* Ni$_{2}$AgSn in Amm2: r²SCAN volume 15 Å³ per atom